Calculated properties

Compound & Space group & Case & Theory & Remark & Result \\
\hline
Mn$_2$FeZn & P4mm, No. 99 & - & r2SCAN with spin–orbit coupling & - & orbital moments (spins along c, Fe) 0.048 μB; orbital moments (spins along c, Zn) -0.002 μB; orbital moments (spins along a, Fe) 0.054 μB; orbital moments (spins along a, Zn) -0.003 μB \\
bilayer nickelate La326 & - & - & r2SCAN+U & - & energy above hull 91 meV/atom; density 6.76 g/cm³ \\
Co$_2$Ni$_5$Ir & Immm, No. 71 & - & r2SCAN & - & field gradient Vzz (Ir) 10.4 ×10²¹ V/m²; field gradient's asymmetry (Ir) 0.99 \\
TaOI$_2$ & C2/m, No. 12 & Cl$_{\mathrm{O}}$, in equilibrium with the phases into which the crystal would decompose & r2SCAN+rVV10 with HSE06 band edges & further charges may be stable & formation energy with Fermi level in mid gap 1.68 eV \\